First-principles data

At the r2SCAN level, 4H-SiC (P63mc) at a substitutional V doping level of 7.6×10²⁰/cm³ (1.56% of Si lattice sites) (ordered neutral k-site dopants, 4 C neighbors, undoped-host lattice (r2SCAN), site sym. m, w/o SOC) (remark: not checked against measurements; another form is close in energy, and other methods may prefer it) shows a calculated centroid of the second-lowest majority-spin V-d-derived gap state relative to E_VBM of 1.78 eV, a calculated bottom of the second-lowest majority-spin V d level in the gap (above the valence band edge) of 1.74 eV, a calculated top of the second-lowest majority-spin V d level in the gap (above the valence band edge) of 1.81 eV, a percentage occupation of the second-lowest majority-spin V d-derived level in the band gap of 0.0 % and a share on V of the second-lowest majority-spin V d level in the gap of 84 %.